Compound & System & Theory & Remark & Result \\
\hline
O interstitial close to the Si(110)/SiO2 interface & 0.3 Å into the amorphous SiO2 from interface 1, bonded to 2 Si at charge 0 & HSE06 & one site in one model; the defect moves or rebonds away from this site & spin-only total magnetic moment of the supercell, charge state 0 0.00 μB; nearest-neighbour distance of the O atom (O–Si), q = 0 1.599 angstrom; q_IAO(O), charge state 0 -0.92 e \\
As on In's site near the interface of HfO2 on In-terminated InAs(001) & 0.9 Å into the InAs from interface 2, the lower cation-terminated (001) face of InAs against HfO2, at a site bonded to 2 As + 2 O & HSE06 & one site in one model & spin-only total magnetic moment of the supercell, charge state +2 0.00 μB; nearest-neighbour distance of the As atom (As–O), q = +2 1.710 angstrom; q_IAO(As), charge state +2 1.24 e \\
P vacancy with added F near the interface of pseudomorphic In0.5Ga0.5As on InP(001) & 2.3 Å into the InP from interface 1 & HSE06 & one site in one model; its depth differs with its charge & spin-only total magnetic moment of the supercell, charge state -2 0.00 μB; nearest-neighbour distance of the F atom (F–In), q = -2 2.076 angstrom; q_IAO(F), charge state -2 -0.57 e \\
one H2O molecule on free-standing graphene with a four-atom hole (one C and its three neighbours) & at the transition state for passing through & RPBE-D3(0) on r2SCAN+rVV10 geometries & the spin state depends on the k-mesh & net magnetic moment 0.91 μB \\